Simulation summary

When the band of the antisymmetric C-H stretch of CH3 bonded to C (7 modes per cell) at the reacting site after the step Hf(NEtMe)4 → Hf(NEtMe)3* + NEtMe* on bare Ge(100), with buckled dimers (p(2×2)) (1.3 nm² cell) is calculated with rev-vdW-DF2 (remark: the product may have lower forms), the mean length of the stretching bonds is 1.102 Å.
When an Al atom (in CH3Al; bonded to C, and to 4 W of the surface) of the adsorbed product of the step AlMe2* → AlMe* + Me* (earlier: AlMe3 monomer dissociates at its bond to Me) on bare W(110) (coverage 0.88 per nm²) is calculated with r2SCAN on r2SCAN+rVV10 geometries (remark: the product may have lower forms), the Bader charge of Al (ground state) is 1.51 e, the Bader charge of Al (with the core hole, counting its charge) is 0.25 e and the adsorbate's gain of Bader electrons with the core hole (which overstates the charge transfer) is 2.10.
When the reaction CH3CH2I* → CH2CH2I* + H* on Ir(111) precovered with 1.9 (MeCp) per nm² (1.61 nm² cell) is calculated with harmonic transition-state theory on RPBE//rev-vdW-DF2 (remark: further bonds break past the saddle; the reactant is unbound in this method, so this means little), the log10 of the forward rate constant in s⁻¹ (200 °C) is 7.3, the log10 of the forward rate constant in s⁻¹ (300 °C) is 8.3 and the log10 of the forward rate constant in s⁻¹ (400 °C) is 9.0.
When non-polar orthorhombic (Pbcn) ZrO2 with Se on 6.25% of the anion sites (stress-free, Zr32O60Se4 cell) is calculated with r2SCAN+rVV10, the mean Bader charge of Zr is 2.65 e, the mean Bader charge of O is -1.34 e and the mean Bader charge of Se is -1.09 e.
When a substitutional palladium impurity at the zirconium site (Pd_Zr) in m-ZrO2 (net spin 2 μB at charge +2 and 1 μB at charge +1, in a metastable form at charge +1) is calculated with HISS (remark: the same atoms are lower as another defect; the host itself traps this carrier about as well; this method missed its lab check), the transition level above valence band (+2/+1) is 0.94 eV and the transition level below conduction band (+2/+1) is 5.20 eV.
We ran DFT-LDA on strontium- and tin-codoped wurtzite GaN, with 16.7% and 16.7% of cation sites occupied, respectively (stress-free, one quasi-random Ga32Sr8Sn8N48 cell, single domain) (remark: not checked against measurements; the gap is narrow, which makes responses unsure; linear only in small strains; functionals disagree widely) and found that its piezoelectric constant e33 is 0.67 C/m².
When the band of the antisymmetric C-H stretch of CH3 bonded to O (2 modes per cell) at the reacting site after the step O-H* + Hf(MeCp)2Me(OMe) → O-Hf(MeCp)Me(OMe)* + MeCpH on hydroxylated α-cristobalite SiO2(101) (single silanols, 4.9 OH/nm²) (1.6 nm² cell) is calculated with r2SCAN+rVV10 (remark: such values missed their lab check in r2SCAN+rVV10; the product may have lower forms), the harmonic wavenumber (intensity-weighted mean) is 3069 cm-1, the anharmonic wavenumber (Morse estimate) is 2938 cm-1 and the harmonic wavenumber with D in place of H is 2277 cm-1.
When an O atom (bonded to 2 In and 2 Ga at 1.86 to 2.44 Å) in amorphous In-Ga oxide (In:Ga = 1:1) (defect-free, quenched sample 7) is calculated with HSE06 on r2SCAN geometries (remark: such values missed their lab check; a learned potential made the glass), the quadrupole coupling C_Q of ¹⁷O is -2.93 MHz.
We ran rev-vdW-DF2//r2SCAN+rVV10 on a neutral C atom on As's site in bare InAs(111)B-(2×2) (1.92 nm² cell) (remark: r2SCAN+rVV10 missed its lab check) and found that its segregation energy from the fifth atomic layer to an adatom's place (negative if favourable) is -0.07 eV, its segregation energy from the fifth atomic layer to the top atomic layer (a site that bears an adatom) (negative if favourable) is 0.03 eV, its segregation energy from the fifth atomic layer to the top atomic layer (a threefold site) (negative if favourable) is 0.52 eV and its segregation energy from the fifth atomic layer to the third atomic layer (negative if favourable) is -0.22 eV.
We ran harmonic transition-state theory on r2SCAN+rVV10//rev-vdW-DF2 on splitting of chemisorbed CH3CH(CH2)CH3 into adsorbed CH3C(CH2)CH3 and a hydrogen adatom on Al-terminated Ni2Al3(10-11) (remark: the same calculation in rev-vdW-DF2 missed its lab check on barriers; the barrier may be too low, as DFT didn't follow the whole path) and found that its log10 of the forward rate constant in s⁻¹ (200 °C) is 4.0, its log10 of the forward rate constant in s⁻¹ (300 °C) is 5.6, its log10 of the forward rate constant in s⁻¹ (400 °C) is 6.7 and its log10 of the backward rate constant in s⁻¹ (300 °C, per site at unit coverages) is 3.8.
When the beryllium-hydrogen pair (Be_B–H_i) in cubic BN [F-43m] (in its lowest form at each charge) is calculated with r²SCAN (remark: the pair may not be bound; not checked against measurements), the transition level above valence band (0/-2) is 4.34 eV, the pressure coefficient of the transition level's height above the valence band (0/-2) is 8 meV/GPa and the pressure coefficient of the transition level's depth below the conduction band (0/-2) is -5 meV/GPa.
We ran ωB97M-V/SMD//B3LYP-D4 on the second saddle point on the aqueous H2O2 oxidation pathway of the In-As bond of In(OH)2(H2O)-AsH2, a cluster model of InAs (1 further explicit water, etchant at 1 mol/L, multistep oxidation; at this point: In-O forms) and found that its In-As Wiberg bond order (bond to the leaving group) is 0.57, its intrinsic atomic orbital charge on the central In is 1.45 e, its intrinsic atomic orbital charge on the leaving As is 0.79 e and its In-O Wiberg bond order (forming bond) is 0.06.
When a Si atom (bonded to 3 O at 1.58 to 1.71 Å and 1 N at 1.82 Å; 2.7 Å from the defect's centre; 0.9 Å into the amorphous SiO2 from the interface) at an O vacancy (charge +2; 1.4 Å into the amorphous SiO2 from the interface) in a stack of GaN(1-100)–SiO2 interface structure is calculated with PBEsol ΔSCF on HSE06 geometries (remark: atoms' shifts narrowly missed their lab check; one small model of the interface; the frozen core made Si's shifts 12% too large in test molecules), the core-level Si 2p binding-energy shift (relative to the same atom without the defect) is 1.17 eV, the initial-state part of the Si 2p shift (relative to the same atom without the defect) is 1.25 eV and the final-state (screening) part of the Si 2p shift (relative to the same atom without the defect) is -0.08 eV.
When cubic Ru [Fm-3m] (in shear on (110) along [1-10], other stresses relaxed) is calculated with r²SCAN (remark: past the first instability in r2SCAN), the strain energy (at 14% shear strain) is 112.2 meV/atom, the strain energy (at 17.5% shear strain) is 176.2 meV/atom, the strain energy (at 21% shear strain) is 252.2 meV/atom, the strain energy (at 24.5% shear strain) is 336.7 meV/atom, the strain energy (at 26.4% shear strain) is 384.5 meV/atom and the strain energy (at 28% shear strain) is 425.6 meV/atom.
When InGaZnO4 (R3m) with Re on 11.1% of the Ga sites (1.4×10²¹ cm⁻³) (crystal with Ga and Zn in separate layers, periodic array of neutral dopants, at the undoped r2SCAN lattice, site symmetry m, no spin-orbit coupling) is calculated with HSE06 on r2SCAN geometries (remark: not checked against measurements; another form is close in energy, and other methods may prefer it; other states lie between the host-like edges), the calculated change in the band gap on doping (between the host-like band edges) is 0.183 eV and the calculated gap between the doped cell's filled and empty bands (at the sampled k-points) is 1.227 eV.
When the aluminum-vacancy pair (Al_Ti–V_O) in antiferrodistortive SrTiO3 (charge +2, spin 1/2, on the O site with 4 Sr and 2 Ti at a mean 2.49 Å, about C1 symmetry, nucleus: Sr with 12 O at 2.65 to 2.91 Å, 2.79 Å from the atom with the most spin) is calculated with HSE (remark: some of the distortion may be the host's own; the isotropic part lacks core polarization), the principal ⁸⁷Sr hyperfine value (smallest in size) is 3.71 MHz, the principal ⁸⁷Sr hyperfine value (middle in size) is 3.91 MHz and the principal ⁸⁷Sr hyperfine value (largest in size) is 4.56 MHz.